Computed values

Formula; Symmetry; Method; Heat of formation [eV per atom]
ZnB2O4; C2, no. 5; DFT-HSE06; -2.19
Lu2Sc3Pd5Bi5; I-4m2, no. 119; r2SCAN+rVV10; -0.93
Ti2VC2; Fddd, no. 70; DFT-r2SCAN; -0.80
SrHg2; P6/mmm, no. 191; DFT-r2SCAN; -0.56
FeSnF4; I4; r2SCAN+U; -2.30
Bi2HfTeO7; P1; r2SCAN+D3; -1.89
CaCo3O5; Cmcm, no. 63; r2SCAN+U; -1.64
TaBe2B2; I4/mmm, no. 139; DFT-r2SCAN; -0.42